Calculated properties

We ran GGA-PBEsol on a sheet of InSb3Te6 (remark: doubtful) and found that its electron affinity is 4.69 eV.

When the (112̄0) surface of ordered Sn₀.₂₅Si₀.₇₅ (R3m, No. 160) (H-terminated 12.2 Å slab) is calculated with r²SCAN, the electron affinity is 3.56 eV.

When GeC2O6 (C222) is calculated with GGA-PBEsol, the volume is 10.5 Å³ per atom.

When the (110) surface of zinc-blende indium monoantimonide (14.1 Å thick) is calculated with HSEsol, the ionization potential is 4.97 eV. Measurements on it find an ionisation energy of 4.77 eV (single crystal, (110) face, 300 K, p-type, 5e14 cm-3, photoelectric emission).

When a neutral Cu antisite on the Ga site in 2H delafossite copper(I) gallium oxide (supercell size: 32 atoms) is calculated with PBE0, the calculated widest gap near the Fermi level is 1.296 eV, the calculated gap between filled and empty levels is 1.253 eV, the net spin moment of the cell is 2 μB and the largest spin moment on one atom is 0.939 μB. Measurements on undoped CuGaO2 (phase not stated) find an optical gap of 3.6 eV (direct absorption edge, at F and L points).

We ran PBE+D3(BJ) on 1T-tantalum disulphide and found that its calculated band gap is 0.00 eV.

We ran GGA-PBEsol on substitutional Zn on the Co site in O3-lithium cobalt dioxide (on 1 of 7 sublattice sites) and found that its net spin moment of the cell is 0.999 μB and its largest spin moment on one atom is 0.137 μB.

We ran vdW-DF2 on an isolated sheet of CuSnO₂ (P4mm, No. 99) (1 layer thick) (remark: doubtful) and found that its work function is 5.47 eV.

When a sheet of hexagonal GaTe (P63/mmc) (1 layer) is calculated with PBEsol+D3, the ionization potential is 5.35 eV. In experiments on GaTe (C2/m), the ionisation energy is 4.95 eV.

We ran MS2 on the (100) surface of ordered GaP₀.₅As₀.₅ (Pmn2₁, No. 31) (7.9 Å thick) and found that its ionization potential is 5.57 eV.

When HfZr₂TaS₈ (P2, No. 3) is calculated with PBE+D3(BJ), the mean spacing of the layers is 5.743 Å.

When AlZr (P-6m2) is calculated with vdW-DF (remark: doubtful: it includes the strain energy of another functional's geometry), the formation energy is -0.23 eV per atom. In the lab, AlZr (Cmcm) shows a formation enthalpy of -0.44 eV/atom.

We ran r²SCAN on the (11-20) surface of wurtzite MgTe (P63mc) (9.1 Å film) and found that its mean distance to the nearest neighbour is 2.740 Å, its distance between the film's outermost nuclei is 7.241 Å and its shortest distance between two atoms is 2.716 Å.

When Na₂SbNbO₆ (Fm3̄m, No. 225) is calculated with GGA-PBE, the mean electron effective mass is 0.35 electron masses.

When Ge substituting for Sb in Al2PSb (P-4m2) (1 in 8) is calculated with GGA-PBEsol, the substitution energy is 0.71 eV.

We ran GGA-PBE on substitutional vanadium on the Ti site (site 1 of 2) in Ti₂Si₃C₅ (P3m1, No. 156) (on 1 of 6 sublattice sites) and found that its substitution energy is 0.89 eV.

We ran GGA-PBE on P substituting for As (next to 6 Zr) in HfZrAs2 (P-6m2) (1 in 16) and found that its lattice constant a is 3.812 Å, its lattice constant c is 12.84 Å, its mean distance from the doped site to its 6 nearest neighbours is 2.735 Å and its change in volume per atom is -0.519 %.

When a neutral Ru vacancy (site 1 of 3) in Ru₅CuAl₆ (Cmmm, No. 65) (supercell size: 24 atoms) is calculated with GGA-PBEsol, the mean outward shift of the defect site's first shell of neighbours is -0.011 Å and the largest shift of a host atom is 0.092 Å.

We ran GGA-PBE on substitutional In on the Ge site (site 1 of 2) in ordered Ge₀.₃Si₀.₇ (C2, No. 5) (on 1 of 9 sublattice sites) and found that its lattice constant a is 12.48 Å, its lattice constant b is 5.553 Å, its lattice constant c is 8.827 Å, its mean distance from the doped site to its 4 nearest neighbours is 2.562 Å and its change in volume per atom is 1.618 %.

We ran GGA-PBEsol on a (100) film of SrSnP (about 9 Å thick (on the ordered crystal's own axes), with Ga for the outermost Sn) and found that its mean distance to the nearest neighbour is 2.561 Å, its height between the outermost atoms is 6.288 Å and its distance from a replaced site to the nearest atom of the rest of the film is 2.228 Å.

We ran r²SCAN on substitutional Pb on the Al site in Ti₂AlN (P6₃/mmc, No. 194) (on 1 of 8 sublattice sites) and found that its density of states within about 0.4 eV of the Fermi level is 0.436 states/eV per atom.

We ran DFT-LDA on a (111) film of Au (about 7 Å thick, with Ni for the outermost Au) and found that its net magnetic moment is 0.43 μB per atom.

When the (100) surface of Ag2GeO3 (Pmmn) (7.6 Å film) is calculated with r²SCAN, the ionization potential is 5.43 eV.

We ran DFT-LDA on an isolated sheet of 1T-hafnium(IV) selenide (P3̄m1, No. 164) (4L) and found that its electron affinity is 5.38 eV.

When the (110) surface of Hf₂VRh (P4/mmm, No. 123) (4.5 Å thick) is calculated with r²SCAN, the density of states within about 0.2 eV of the Fermi level is 1.065 states/eV per atom.

When In₁₀AlGaN₁₂ (I4̄2m, No. 121) is calculated with DFT-LDA (remark: doubtful: it includes the strain energy of another functional's geometry), the energy of mixing from In5AlN6 and In5GaN6 in the P-4m2 structure is 0.089 meV/atom.

We ran MACE-MPA-0+D3(BJ) (machine-learned potential) on MgCdTiSnO₆ (R3, No. 146) and found that its volume is 11.7 Å³ per atom.

When substitutional Cd on the Al site in 2H delafossite AuAlO₂ (on 1 of 8 sublattice sites) is calculated with GGA-PBE, the calculated widest gap near the Fermi level is 0.703 eV and the calculated gap between filled and empty levels is 0.000 eV.

We ran PBE+D4 on a (11-20) film of KCaCO3F (about 8 Å thick, with Se for the outermost O) and found that its ionization potential is 5.05 eV.

We ran GGA-PBE on the (112̄0) surface of CdNiSe₂ (R3m, No. 160) (4.1 Å thick) and found that its calculated band gap is 0.00 eV.

We ran GGA-PBEsol on the (112̄0) surface of NiFe (R3̄m, No. 166) (6.2 Å thick) and found that its net magnetic moment is 1.77 μB per atom.

When a neutral W vacancy (next to 1 Mo, 1 Nb, 3 Ta and 9 W) in TaNbW5Mo (R3m) (32-atom cell) is calculated with r²SCAN, the density of states within about 0.4 eV of the Fermi level is 0.528 states/eV per atom.